[TPSS] zircon-type LuVO4 (I41/amd): formation energy = -3.0 eV per atom
[HSE12s] CrAl3, (0001) film, about 9 Å thick, with Ga for the outermost Al: calculated band gap = 0.0 eV
[r2SCAN] PtCu2Al (F-43m, #216): calculated band gap = 0.0 eV
[optB88-vdW] 2H-BaNiO3 (P63/mmc, #194), (11-20) surface, 8.4 Å thick film: ionization energy = 4.8 eV
[PBEsol] Fe3Co3Ni (R3m, #160), (11-20) surface, 4.9 Å thick film: magnetic moment = 2.0 μB per atom
[PBEsol] V2WMo2 (R-3m, #166), (0001) surface, 4.4 Å thick film: work function = 3.7 eV
[PBEsol] stannite-type Cu2ZnSnSe4, Cu-site Hf (Hf_Cu), 1 of 8 replaced (remark: doubtful: the moment doesn't fit the electron count, so bands are partly filled on this k-mesh): net spin moment of the cell = 0.772 μB, largest spin moment on one atom = 0.115 μB
[r2SCAN+D4] CdZn2Se3 (Cc, #9), (010) surface, 12.3 Å thick film: electron affinity = 3.9 eV
[PBEsol] MnSi2 (I4/mmm, #139), (001) surface, 11.0 Å thick film: surface energy = 2.3 J/m²
[r2SCANh] wolframite-type InVO4, vanadium-site Ga (Ga_V), 1 of 4 replaced: calculated widest gap near the Fermi level = 1.491 eV, calculated gap between filled and empty levels = 1.491 eV, net spin moment of the cell = 2 μB, largest spin moment on one atom = 0.834 μB
[PBEsol] ordered Cs0.5Rb0.5CdSb0.5As0.5 (P1, #1): volume = 32 Å³ per atom
[r2SCAN] ordered InP0.75Sb0.25 (R3m, #160), neutral P-on-Sb antisite defect (P_Sb), calculated in a cell of 32 atoms: mean outward shift of the defect site's first shell of neighbours = -0.174 Å, largest shift of a host atom = 0.206 Å
[MACE-MPA-0 (machine-learned potential)] Ga5Al7 (C2/m, #12): volume = 17 Å³ per atom
[r2SCAN] CuZrP2 (P4/nmm, #129), (100) surface, 7.1 Å thick film: density of states within about 0.2 eV of the Fermi level = 0.285 states/eV per atom
[DD-r2SCANH] H6AlO4Br (C2/c, #15): calculated widest gap near the Fermi level = 8.357 eV, calculated gap between filled and empty levels = 8.357 eV
[PBEsol+SOC] CoSn, (10-10) film, about 10 Å thick, with Si for the outermost Sn: work function = 4.9 eV